DFT results

formula & space group & case & functional & remark & result & lab value \\
\hline
In2GaAlSb4 & Pm & - & DFT (PBEsol) & - & min. optical phonon freq. at Γ (imag. as negative) 28.96 cm⁻¹ & - \\
TaSnSe$_2$ & P-6m2, No. 187 & - & DFT-LDA & - & formation energy per atom -0.68 eV/atom & - \\
Ti$_3$V$_3$C$_2$N$_4$ & P3m1, No. 156 & - & WC & - & density of states N(E) averaged over approximately E$_F$ ± 0.4 eV 0.481 states/eV per atom & - \\
AlBNP & P3m1, No. 156 & -1% uniaxial strain along [1-100] & r2SCAN meta-GGA & without LO-TO splitting & highest Γ-point phonon frequency 837 cm⁻¹ & - \\
Ca$_2$ScIO$_6$ & R3, No. 146 & - & r2SCAN meta-GGA & - & computed VBM–CBM gap 2.89 eV & - \\
Ga2Al2N3P & P3m1 & +1.6% uniaxial strain along [1-100] & DFT (PBEsol) & doubtful & e-ph coupling constant 0.165; electron MFP at 300 K 40.35 nm & - \\
Ca$_3$VO$_4$ & Cmmm, No. 65 & - & r2SCAN-L & not the ground state; doubtful & electron effective mass 0.62 mₑ & - \\
SrCu$_2$GeSi & I4mm, No. 107 & on the lattice of SrAg2GeSi & r2SCAN meta-GGA & - & average nearest-neighbor distance ⟨d$_{NN}$⟩ 2.706 Å; avg. NN distance at the Cu site (4 neighbors) 2.553 Å & - \\
open-framework silicon (Si24) & - & -0.8% uniaxial strain along [010] & HSE06 hybrid DFT & - & computed VBM–CBM gap 0.99 eV & unstrained Si (Si24, orthorhombic, Cmcm): band gap = 1.3 eV (direct, approximate value) \\
anti-NiAs-type niobium nitride & - & -0.8% uniaxial strain along [0001] & DFT-LDA & - & min. optical phonon freq. at Γ (imag. as negative) 182.8 cm⁻¹ & - \\
Mg$_7$S$_2$Se$_3$Te$_2$ & R3m, No. 160 & -1% biaxial strain in the (0001) plane & HSE06 hybrid DFT & - & computed E$_g$ (direct) 2.157 eV & - \\
potassium oxide & P4$_2$/mnm, No. 136 & - & WC & - & electron effective mass 0.39 mₑ & - \\
Cu7Ga & Fm-3m & - & PET-OMat-S (machine-learned potential) & - & cell volume per atom 12.2 A^3/atom & - \\
SrTaNO$_2$ & P4mm, No. 99 & on the lattice of BaTaNO2 & HSE06 hybrid DFT & doubtful: two programs disagree under PBEsol & computed VBM–CBM gap 2.78 eV & unstrained SrTaNO2 (perovskite, I4/mcm): optical gap = 2.1 eV (powder, from absorption onset wavelength, diffuse reflectance) \\
AgInSn & Ima2, No. 46 & - & DFT-LDA & - & cell volume per atom 21.9 A^3/atom & - \\
BCT-zinc oxide & - & +1.6% uniaxial strain along [001] & B1WC & - & computed VBM–CBM gap 2.23 eV & unstrained ZnO (wurtzite, P63mc): band gap = 3.2 eV \\
cubic CaSrMgMoO6 & F-43m, cubic & - & r2SCAN+D3(BJ) & - & min. optical phonon freq. at Γ (imag. as negative) -184.0 cm⁻¹; one-third of the trace of the high-frequency dielectric tensor 4.508; directionally averaged long-wavelength refractive index 2.123; optical anisotropy Δn (n$_e$ − n$_o$) 0.000 & - \\
titanium arsenide & P-6m2, No. 187 & -3% biaxial strain in the (0001) plane & DFT (PBEsol) & - & min. optical phonon freq. at Γ (imag. as negative) 252.6 cm⁻¹ & - \\
Sb4Se3 & R-3m & - & r2SCAN+D3(BJ) & without LO-TO splitting & highest Γ-point phonon frequency 200 cm⁻¹ & - \\
MgNiO$_2$ & Pmmm, No. 47 & -1.5% uniaxial strain along [001] & PET-OMat-S (machine-learned potential) & - & cell volume per atom 9.5 A^3/atom & - \\
NiCu$_3$In$_2$ & P-3m1, No. 164 & -1.2% biaxial strain in the (10-10) plane & BLYP & - & density of states N(E) averaged over approximately E$_F$ ± 0.2 eV 0.341 states/eV per atom; E(ε) − E(0) 1.813 meV atom⁻¹; average in-plane stress (tensile positive) -0.855 GPa & - \\
HgMn$_3$S$_2$Te$_2$ & R3m, No. 160 & on the lattice of HgZn3S2Te2 & PBEsol+DMFT & - & computed VBM–CBM gap 0.23 eV & - \\
YAl$_2$Ga$_2$ & I4/mmm, No. 139 & - & MACE-MPA-0 (machine-learned potential) & doubtful: the cell is unstable against strain in DFT & elastic modulus C$_{11}$ 71.55 GPa; elastic modulus C$_{12}$ 57.59 GPa; elastic modulus C$_{13}$ 50.77 GPa; elastic modulus C$_{33}$ 94.70 GPa; elastic modulus C$_{44}$ -93.70 GPa & - \\
SrPb$_2$Bi & P4/mmm, No. 123 & +0.8% biaxial strain in the (110) plane & DFT (PBEsol) & - & ⟨v$_F$⟩ 6.328 10⁵ m/s; E(ε) − E(0) 0.998 meV atom⁻¹; average in-plane stress (tensile positive) 0.657 GPa & - \\